formula	symmetry	case	method	result
La5GeSi2	Fmmm	neutral Si-on-Ge antisite, 32-atom cell	DFT-PBEsol	mean density of states in a window of roughly ±0.4 eV centred on E_F 0.936 states/eV per atom
Co8Pt	I4/mmm	neutral Co vacancy (next to 11 Co and 1 Pt), 27-atom cell	r2SCAN+rVV10	mean density of states in a window of roughly ±0.4 eV centred on E_F 0.804 states/eV per atom; spin polarization near the Fermi level -65.12 %; total spin magnetic moment of the cell 45.11 μ_B; maximum local spin moment 2.064 μ_B
Ga3 Mg3 Zr2	Pmmm, no. 47	Ag_{Mg} (site 1 of 3), 1-in-12 replacement	DFT (LDA)	mean density of states in a window of roughly ±0.4 eV centred on E_F 0.356 states/eV per atom
C3 Mo1 N1 Ti3	Cm, no. 8	-	r2SCAN+SOC	mean density of states in a window of roughly ±0.4 eV centred on E_F 0.348 states/eV per atom
Ba2 Ga2 Ge1 Sb6 Sn1	Pm, no. 6	-	GAM	mean density of states in a window of roughly ±0.4 eV centred on E_F 0.264 states/eV per atom
La1 Ni1 Rh1 Sb1 Sn1	Cmme, no. 67	-	DFT-HSE06	mean density of states in a window of roughly ±0.4 eV centred on E_F 0.430 states/eV per atom
Au2 Cu1 Sn3	P312, no. 149	neutral Sn_{i}, periodic cell with 36 atoms	vdW-DF	mean density of states in a window of roughly ±0.4 eV centred on E_F 0.345 states/eV per atom
F6 Ga1 Ti1	R-3, no. 148	Sn_{Ti}, 1-in-4 replacement	TM	mean density of states in a window of roughly ±0.4 eV centred on E_F 0.147 states/eV per atom; spin polarization near the Fermi level 99.47 %; total spin magnetic moment of the cell 2.001 μ_B; maximum local spin moment 0.607 μ_B